Computed values

H3PO4-assisted Si-N hydrolysis step in aqueous etching of SiCN (modeled by the Si(NH2)3-N(CH3)2 cluster), 1 M etchant, 3 more waters treated explicitly, associative channel by LC-ωPBE-D3(BJ)/SMD//B3LYP-D4 (remark: this method missed its lab check) → Gibbs free energy change for forming the third intermediate (adduct) from the isolated reactants at 25 °C -110.9 kJ mol⁻¹, relative Gibbs energy of TS4 (Si-O bond breaking, 25 °C, separated reactants set to zero) -51.5 kJ mol⁻¹, Gibbs free energy of the fourth intermediate (adduct) relative to the separated reactants at 25 °C -95.4 kJ mol⁻¹, TS5 Gibbs free energy w.r.t. reactants at infinite separation (H transfer, 25 °C) -87.6 kJ mol⁻¹, G(fifth intermediate, adduct) − G(separated reactants) at 25 °C -93.9 kJ mol⁻¹, G(TS6, Si-N breaking) − G(separated reactants) at 25 °C -57.1 kJ mol⁻¹
hydroxylated bixbyite In2O3(111), with 3.4 bridging OH per nm², after replacing 0.6 OH per nm² by Cl, reaction OH(surface) + 1/2 Cl2(g) → Cl(surface) + 1/2 O2(g) + 1/2 H2(g), 1.78 nm² cell by rev-vdW-DF2//r2SCAN+rVV10 (remark: not checked against measurements) → avg. reaction energy, zero to current coverage 0.61 eV
a-InGaZnO4 cooled at a rate of 3 × 10¹² K/s, O atom (bonded to 1 In and 3 Zn; 3.21 Å from the defect) at an O vacancy holding two H (charge +2; as one H on metal and a hydroxyl; the missing O was bonded to 3 In and 1 Zn; nearest metals In at 2.1 Å, In at 2.1 Å, In at 2.6 Å, Zn at 2.7 Å and Ga at 3.2 Å) by r²SCAN (remark: not checked against measurements; a learned potential made the glass; without the cell's charged background, about 0.2 eV higher per unit of positive charge; with the core hole its sign may differ) → ΔEB(O 1s, initial state) with respect to the pristine-film O average -0.21 eV, O 1s binding energy shift without final-state effects, relative to the same atom in the absence of the defect 0.03 eV
amorphous SiO2 with 4.1 OH per nm², C atom (in C4H11O2Si; bonded to 2 H, C and Si) of the adsorbed product of the step O-Si(nPr)(OMe)2* + H2O → O-Si(nPr)(OH)(OMe)* + MeOH (earlier: Si(nPr)(OMe)3 binds at O-H and loses OMe as MeOH), coverage 0.69 per nm² by HSE06 ΔSCF on r2SCAN+rVV10 geometries (remark: its lab check passed, but had no case like this; one small patch, and a learned potential made the glass; the surface is metastable, as it has a lower form; the product may have lower forms) → C 1s binding energy (referenced to the vacuum level of the adsorbate-free surface, calibrated to one measured line) 289.69 eV
bare Co(0001) surface, (benzene)(1,3-cyclohexadiene)ruthenium adsorbed, 0.84 nm² of surface per supercell by RPBE//r2SCAN+rVV10 (remark: not checked against measurements; crowded by its periodic images; the adsorbed molecule has a nearly broken bond) → molecular E_ads, negative for exothermic adsorption 0.65 eV
loss of one H atom from adsorbed CHC(O)CC(C)O to the Mo(321) surface, leaving CC(O)CC(C)O* and H* by RPBE//rev-vdW-DF2 → transition-state energy relative to the adsorbed reactant 0.98 eV
Si(110), with one H on each top Si atom, Hf atom (in Cl3Hf; bonded to 3 Cl, and to Si of the surface) of the adsorbed product of the step Si-H* + HfCl4 → Si-HfCl3* + HCl, coverage 0.80 per nm² by PBEsol ΔSCF on r2SCAN+rVV10 geometries (remark: its lab check passed, but had no case like this; its calibration, in a metal, may not carry over; the product may have lower forms; less sure, as electrons probably drifted into a level that the hole pulls down; less sure for a transition metal in a compound) → Hf 4f7/2 binding energy (referenced to the vacuum level of the adsorbate-free surface, calibrated to one measured line) 21.38 eV
amorphous 1:2:1 indium-gallium-zinc oxide, O atom (bonded to 1 In, 1 Ga and 2 Zn; 3.77 Å from the defect) at interstitial H (charge -1; as a hydroxyl; nearest metals Zn at 2.4 Å, Ga at 2.5 Å, Zn at 2.6 Å, Ga at 2.7 Å and Zn at 2.7 Å) by r²SCAN (remark: not checked against measurements; a learned potential made the glass; it may ionize in a larger cell; metals trap two of the electrons, and in HSE06 such forms are almost never as stable as charge +1; without the cell's charged background, about 0.2 eV higher per unit of positive charge; with the core hole its sign may differ) → ΔEB(O 1s, initial state) with respect to the pristine-film O average 0.07 eV, O 1s binding energy shift without final-state effects, relative to the same atom in the absence of the defect -0.03 eV
bare Ru(0001) surface, HfCl4 adsorbed on a full inhibitor layer of isopropanol (bound by iPrOH → C3H7O* + ½ H2; 3.8 per nm²), less one molecule per cell,, 1.57 nm² supercell, gas pressure 10 Pa by transition-state theory on optB88-vdW//r2SCAN+rVV10 (remark: not checked against measurements; the inhibitors move aside, over an unknown barrier; with estimated vibrations) → log10 of the equilibrium fractional coverage by the intact molecule at 250 °C, ignoring reactions 0.0
w-Al0.67Sc0.33N(0001) capacitor (Al(111) electrodes, shorted, V = 0), 8 cation planes thick, ordered alloy with zigzag chains of the rarer cation, fcc Al strained to fit the film, abrupt single-domain model, with 1/3 N removed and 1/3 O added for each outermost cation at its top interface by PBEsol on r2SCAN+rVV10 geometries (remark: not checked against measurements; an electrode reconstructed) → ΔE (Pup state minus P_down state) 0.26 J/m^2
hafnium zirconate in Pc, carbon incorporated on the oxygen sublattice, polar orthorhombic phase, Hf and Zr in alternate (001) planes, charge -1, spin 1/2, on the O site with 2 Hf and 2 Zr at a mean 2.19 Å, about C1 symmetry, nucleus: Hf with 6 O at 2.08 to 2.31 Å and 1 C at 2.23 Å, 2.23 Å from the atom with the most spin by HSE (remark: this charge is never the stable one) → site spin magnetisation (Voronoi-cell integration) 0.042 electrons, s-orbital spin population in the atom's PAW sphere 0.002 electrons, PAW-sphere p spin population of the atom 0.006 electrons, Nd↑ − Nd↓ in the atom's PAW sphere 0.029 electrons
loss of one H atom from adsorbed SiHF2 to the W(110) surface, leaving SiF2* and H* by harmonic transition-state theory on rev-vdW-DF2 (remark: this method missed its lab check on barriers) → log10(k1/s⁻¹), forward step, T = 200 °C 12.5, log10(k1/s⁻¹), forward step, T = 300 °C 12.6, log10(k1/s⁻¹), forward step, T = 400 °C 12.7, base-10 logarithm of the per-site reverse rate constant in s⁻¹ at 300 °C and unit coverages 10.9
the gas-phase reaction Ni(CO)3(NCMe) → Ni(CO)3 + MeCN, NCMe: acetonitrile by PBE0-D3(BJ) (remark: this method missed its lab check) → BDE_298 58.3 kJ mol⁻¹, reaction entropy at a temperature of 298 K and a pressure of 1 bar 137 J/(mol K)
adsorbed MoO2Cl on silicon-terminated MoSi2(10-11) (hexagonal polymorph) by optB88-vdW//rev-vdW-DF2 (remark: the same calculation in rev-vdW-DF2 missed its lab check on binding energies) → Gibbs free energy change on adsorption (harmonic) at 200 °C and 10 Pa -3.27 eV, Gibbs free energy change on adsorption (harmonic) at 300 °C and 10 Pa -2.96 eV, Gibbs free energy change on adsorption (harmonic) at 400 °C and 10 Pa -2.66 eV
monoclinic HfO2 in P21/c, interstitial C, charge +1, spin 1/2, about C1 symmetry, nucleus: O with 1 C at 1.42 Å and 3 Hf at 2.17 to 2.38 Å, 1.42 Å from the atom with the most spin by HSE → isotropic hyperfine interaction with the oxygen-17 nucleus -17.9 MHz, ¹⁷O anisotropic hfi parameter (A∥ − a)/2 -15.4 MHz, ¹⁷O quadrupole coupling constant -6.97 MHz, EFG asymmetry parameter η 0.54, site spin magnetisation (Voronoi-cell integration) 0.091 electrons, s-orbital spin population in the atom's PAW sphere 0.002 electrons
cyclo[CCH2CH2CHCHCH2CH2CH] adsorbed on Ir(111) precovered with 5.0 O per nm², slab area 1.61 × 10⁻¹⁴ cm² per cell by RPBE//rev-vdW-DF2 (remark: the same calculation in rev-vdW-DF2 missed its lab check on clean surfaces; the clean surface's cell may differ in width) → coverage-induced change in adsorption energy from the clean surface (positive if weaker) 0.43 eV
gas-phase dissociative ionization e⁻ + MoO2(Me-amd)2 → MoO(Me-amd)2⁺ + O + 2 e⁻, Me-amd: N,N'-dimethylacetamidinato by r2SCAN-D4//ωB97X-D3(BJ) (remark: not checked against measurements) → minimum energy thermochemically required for the reaction at 0 K 10.93 eV
gas-phase dissociative ionization e⁻ + ZnCl(OtBu) → ZnCl⁺ + OtBu + 2 e⁻ by B2GP-PLYP-D3(BJ)//ωB97X-D3(BJ) (remark: not checked against measurements) → minimum energy thermochemically required for the reaction at 0 K 12.62 eV
gas-phase dissociative ionization e⁻ + ZnMe(NEtMe) → ZnMe⁺ + NEtMe + 2 e⁻ by PBE0-D3(BJ)//ωB97X-D3(BJ) (remark: not checked against measurements) → minimum energy thermochemically required for the reaction at 0 K 10.15 eV
Cu2O(100) with 5.6 bridging OH per nm² (a model of copper's native oxide), reaction O-H* + Mo(NtBu)2(NMe2)2 → O-Mo(NtBu)2(NMe2)* + HNMe2 (Mo(NtBu)2(NMe2)2 = bis(tert-butylimido)bis(dimethylamido)molybdenum), 1.43 nm² cell by r2SCAN+rVV10 (remark: this method missed its lab check on barriers) → barrier height measured from the adsorbed state 0.34 eV, transition-state energy relative to the separated reactants -1.01 eV
the gas-phase dissociative ionization e⁻ + MoF4Cl2 → MoF3Cl2 + F⁺ + 2 e⁻ by CCSD(T)//ωB97X-D3(BJ) (remark: not checked against measurements; some of this molecule's thresholds have a large triples correction) → minimum energy thermochemically required for the reaction at 0 K 20.54 eV
vapor-phase ligand metathesis of RhCl(CO)2 with SiH(CH3)3 giving RhH(CO)2 and SiCl(CH3)3 by PW6B95-D3(BJ)//ωB97X-D3(BJ) (remark: not checked against measurements) → relative enthalpy ΔH of the singlet TS in step 1 of 2 at 298 K (separated reactants as zero) -89.7 kJ mol⁻¹
Ni3Sb in Pmmn, r2SCAN structure, axes a < c < b by PBEsol + Boltzmann transport with a constant relaxation time (remark: the same calculation in r2SCAN missed its lab check on Hall coefficients for a constant mean free path) → ordinary RH (B ∥ a, B → 0, 295 K) 1.36 ×10⁻¹⁰ m³/C, ordinary low-field Hall coefficient RH for B ∥ b at 295 K (negative for electrons) -0.365 ×10⁻¹⁰ m³/C, weak-field ordinary Hall constant at 295 K for a c-axis field (positive if hole-like) 0.047 ×10⁻¹⁰ m³/C, orientationally averaged weak-field ordinary Hall coefficient at 295 K 0.346 ×10⁻¹⁰ m³/C
gas-phase reaction CuCp(PMe3) → CuCp + PMe3 by a collision-limit estimate on CCSD(T)//PBE0-D3(BJ) (remark: not checked against measurements) → upper bound on log10(k∞/s⁻¹) at 200 °C -6.9, upper bound on log10(k∞/s⁻¹) at 300 °C -2.4, upper bound on log10(k∞/s⁻¹) at 400 °C 0.7